Computed values

When GaIn2PSb2 (I-4m2, No. 119) is calculated with r2SCAN, the elastic stiffness c44 is 37.99 GPa, the Voigt-Reuss-Hill Poisson ratio ν_VRH is 0.268, the hardness (Vickers, empirical estimate) is 4.472 GPa, the polycrystalline P-wave velocity is 4.189 km s⁻¹, the aggregate shear-wave velocity V_S is 2.357 km s⁻¹ and the Debye characteristic temperature from elastic data is 251.8 K.